4H-silicon carbide, O–Sc defect pair (O_C–Sc_Si), hk pair with h on the C sublattice and k on the Si sublattice, net magnetic moment 0 μB when the charge is +1 and 1 μB when it is 0 by r2SCAN (remark: such energies were too low in their lab check) => vertical photoionisation energy for electron release from charge state 0 1.58 eV, vertical emission energy for radiative hole capture at charge state 0 1.02 eV
a-InGaO (In:Ga = 1:2), O atom (bonded to 1 In and 2 Ga; 3.17 Å from the defect) at an O vacancy (charge +2; the missing O was bonded to 2 Ga; nearest metals Ga at 2.2 Å, Ga at 2.7 Å, Ga at 2.9 Å, In at 3.4 Å and In at 3.5 Å) by HSE06 on r2SCAN geometries (remark: such values missed their lab check; a learned potential made the glass) => NQCC C_Q for ¹⁷O 5.26 MHz
cation–anion codoped Pca2₁ ZrO2 (V on 12.5% of cation sites, N on 6.25% of anion sites), zero pressure, single Zr28V4O60N4 SQS realization, lowest switching path found with all atoms free to move independently, 32 f.u. by LDA (remark: not checked against measurements; the polar phase is strongly distorted; a more distorted form of the stress-free polar phase is lower; its saddle is one of uniform reversal) => energy barrier to polarisation reversal, ΔEb 16.8 meV per formula unit
fluorinated (-111) face of monoclinic-phase HfO2 carrying 18.3 fluorine atoms per square nanometer, surface Hf atom (bonded to 3 O and 4 F, and to N of the adsorbate; 2.2 Å below the adsorbate-free surface's top heavy atom) beside intact adsorbed benzotriazole, adsorbed at a surface density of 0.76 × 10¹⁴ per cm² by r2SCAN ΔSCF on r2SCAN+rVV10 geometries (remark: its lab check passed, but had no case like this; the surface is metastable, as it has a lower form; its calibration, in a metal, may not carry over; a bond of the surface opens; less sure for a transition metal in a compound) => Hf 4f7/2 BE (vs. E_vac of the adsorbate-free surface, one-point calibration to experiment) 24.52 eV
amorphous Ta2O5 with an areal OH density of 4.7 groups/nm², reaction O-Zr(C5H5)(NMe2)2* + H2O → O-Zr(C5H5)(NMe2)(OH)* + HNMe2 (co-reactant's ligand exchange; following O-H* + ZrCp(NMe2)3 → O-Zr(C5H5)(NMe2)2* + HNMe2; the grafted Zr is bonded to one O of the surface; one surface proton has also moved), lateral cell area of 1.27 nm² by ωB97M-V//r2SCAN+rVV10 (remark: not checked against measurements; one patch of a glass that a learned potential made; the starting surface has a lower form) => ΔE_ads before reaction (negative if bound) -1.03 eV, reaction energy at the most stable site found, from separated reactants to separated products -0.58 eV
amorphous SiO2 with one OH group per six Si atoms (Si36O75H6 model), reaction Si-O + CH3OH → Si-OCH3 + H-O of one molecule with one Si-O bond, one bond chosen as representative, 1.62 Å long, coordination 4 O at the attacked Si and 2 Si at the leaving O, angle at that O 128° by r2SCAN on r2SCAN+rVV10 geometries (remark: barely checked against measurements; the glass is a bond-switching model; probably about 0.2 eV too low, to judge by coupled cluster on molecules; the highest of 2 saddles; a higher saddle may lie on the way) => ETS (vs. free gas + empty glass) 1.92 eV, activation energy relative to the molecule's lowest-energy state next to the bond 1.70 eV
interfacial Ti replacing Al in the CSL-matched interface of bcc Ta(110) with NiAl(110), areal solute density 1/0.70 nm⁻², commensurate 2:3 surface cells, θ = 0°, ε(Ta) = 0.1%, 0.1% by r2SCAN (remark: this method missed its lab check; an idealized interface, with no sites tried inside the Ta; the conductor would break within itself first) => Rice-Wang strengthening energy per solute atom (positive = strengthening, negative = embrittling), solute remaining on the NiAl surface -0.09 eV, change in ideal work of separation per unit area on solute segregation, solute remaining on the NiAl surface -0.02 J m-2
antiparallel bilayer of CdI2-type ZnBr2 on ZrSe2 sliding from AbC AcB to AbC BaC stacking, site order bottom to top, uppercase = anion, coherently strained layers by rev-vdW-DF2 (remark: not checked against measurements) => unit cell length a 3.759 Å, change in the electrostatic potential offset (upper vacuum plateau minus lower) -82.0 mV, switchable 2D polarisation (half the magnitude of the change in vertical dipole per unit area) 0.363 pC/m
amorphous phase of In-Ga-Zn-O with 10:1:1 cation stoichiometry, O atom (bonded to 3 In; 2.60 Å from the defect) at interstitial H (charge +1; as a hydroxyl; nearest metals In at 2.7 Å, In at 2.7 Å, In at 2.7 Å, In at 3.2 Å and In at 3.2 Å) by LAK on r2SCAN geometries (remark: such values missed their lab check; a learned potential made the glass; the structure isn't a minimum in HSE06; the sign means little, as η is near 1) => NQCC C_Q for ¹⁷O -3.94 MHz
bare Mo(110) surface, C atom (bonded to H and 2 C, and to 2 Mo of the surface; C-C 1.48 to 1.52 Å, C-surface Mo 2.24 to 2.61 Å) of intact adsorbed CoCp2, adsorbed at a surface density of 0.89 × 10¹⁴ per cm² by r2SCAN ΔSCF on r2SCAN+rVV10 geometries (remark: its lab check passed, but had no case like this; partly dissociated, with a bond stretched by over 18%) => C 1s BE (vs. EF, one-point calibration to experiment) 284.05 eV
rearranged configuration of F- and NH-bearing amorphous Si3N4, one impact of a neutral 35 eV Ar atom, normal incidence, aim point 0.1 Å from the highest-lying Si, line–atom distances 0.69 Å (F, 0.6 Å above top) and 0.10 Å (Si, 0.8 Å below top), 0 K slab by r2SCAN molecular dynamics (remark: not checked against measurements; one trajectory, not a mean; a learned potential made the glass) => final polar angle of the scattered Ar atom relative to the surface normal 54 degrees, angle between the incident and final velocities of the scattered Ar 126 degrees
the reactant complex of the gas-phase ligand exchange Co(acac)2 + AlH(CH3)2 → CoH(acac) + Al(acac)(CH3)2, quartet; acac: acetylacetonate by ωB97X-D3(BJ) => entropy relative to the separated reactants at 298 K and 1 bar -176.3 J/(mol K), Σq_Hirshfeld (atoms of reactant 1) 0.30 e, excess of spin-up over spin-down electrons on the first reactant's atoms 2.98